- MoRhTi<sub>2</sub> (Pm-3m): LDA density of states within about 0.4 eV of the Fermi level 0.773 states/eV per atom
- CaCu3Si2 (P63/mmc): r2SCAN calculated band gap 0.0 eV
- InPd<sub>3</sub>Sb<sub>6</sub>Sn<sub>2</sub> (R-3): PBEsol formation energy -0.2 eV/atom
- FeIn<sub>3</sub>Ir<sub>4</sub> (P4/mmm), -1.2% biaxial strain in the (001) plane: PBEsol net magnetic moment 0.5 μB/atom
- GeHfRu (P-6m2): PET-OMAD-S (machine-learned potential) shear modulus (Hill average) 61.96 GPa, Young's modulus (Hill average) 166.7 GPa, elastic constant C11 309.3 GPa, elastic constant C12 199.4 GPa, elastic constant C13 93.10 GPa, elastic constant C33 261.7 GPa
- CoPt<sub>6</sub>Sn (P4/mmm), +2% biaxial strain in the (001) plane: AM05 calculated band gap 0.0 eV
- CaPdSb (P6<sub>3</sub>/mmc), on the lattice of SrPdSb: PBEsol+SOC calculated band gap 0.0 eV
- ordered RuNiGe<sub>1.5</sub>Si<sub>0.5</sub> (Pm): r2SCAN formation energy -0.3 eV/atom